First-principles data

According to r²SCAN, ScLa3P5 in P63/mcm has an ε2 at 3 eV excluding the intraband (Drude) term of 13 and an ε2 at 5 eV excluding the intraband (Drude) term of 11.